{"compound": "HfO2", "space_group": "Pca2_1", "system": "oxygen divacancy (V(O)–V(O)), charge -1, spin 1/2, on the O site with 4 Hf at a mean 2.18 Å and the O site with 4 Hf at a mean 2.18 Å, about C1 symmetry, nucleus: Hf with 6 O at 2.04 to 2.23 Å, 3.84 Å from the atom with the most spin", "method": "DD-PBE0 on HSE06 geometries", "remark": "hardly checked against measurements for such a metal; this charge is never the stable one; the electron may be partly the host's own; the orbital term is left out, and may be large; the isotropic part lacks core polarization", "isotropic hyperfine coupling constant of ¹⁷⁷Hf [MHz]": 63.5, "axial hyperfine constant b of hafnium-177 with A∥ = a + 2b [MHz]": 5.48}
{"compound": "reaction Ti(N(CH3)2)4* → Ti(CH3NCH2)(N(CH3)2)3* + H* on Si-terminated C54-TiSi2(111) precovered with 17.6 Ti per nm²", "system": "supercell area of 1.82 nm²", "method": "harmonic transition-state theory on RPBE//rev-vdW-DF2", "remark": "the program warned about an electronic state; the barrier may be too high, as the path starts above the reactants' lowest state; may be too fast, as any rise to the separated fragments isn't counted", "log10 k_f(200 °C) in s⁻¹": 4.1, "log10 k_f(300 °C) in s⁻¹": 5.5, "log10 k_f(400 °C) in s⁻¹": 6.5}
{"compound": "La substituting for Hf paired with an O vacancy at the 180° domain wall on (010) in polar orthorhombic (Pca2₁) Hf0.5Zr0.5O2", "system": "tetragonal motif retained, polar layers lined up, [001] layered cation order, net defect charge +1 e, frac. coords (0, 0, 0) and (0.25, -0.25, -0.25) in the nonpolar parent, O site (CN 3), 53 Å² of DW per defect, DW migration via O displacement within its own cation tetrahedron", "method": "HSE06 on r2SCAN+rVV10 geometries", "remark": "not checked against measurements", "intrinsic domain-wall motion barrier (no defect) for the same wall area [eV]": 0.145}
{"compound": "amorphous InGaZnO4 of low density (5.53 g/cm³)", "system": "Ga atom (with a share of the trapped electrons; neighbours O at 1.81, 1.83 and 1.97 Å; nearest metal Ga at 2.46 Å; 2.46 Å from the defect) at interstitial H (charge -1; as a hydroxyl; nearest metals Zn at 2.4 Å, Ga at 2.5 Å, In at 2.5 Å, In at 2.8 Å and Ga at 3.2 Å)", "method": "LAK ΔSCF on r2SCAN geometries", "remark": "not checked against measurements; a learned potential made the glass; metals trap two of the electrons, and in HSE06 such forms are almost never as stable as charge +1; includes a lasting rearrangement of the glass; without the cell's charged background, about 0.2 eV higher per unit of positive charge", "Ga 2p core-level shift (CLS) from the mean Ga binding energy in the pristine film [eV]": -0.29}